Q: What does r2SCAN+rVV10 give for K3Gd3P4S16 (C2/c)?
A: The enthalpy of formation is -1.26 eV atom⁻¹.

Q: What does r2SCAN+rVV10 give for RaSn3Br8 (R-3m)?
A: The enthalpy of formation is -1.16 eV atom⁻¹.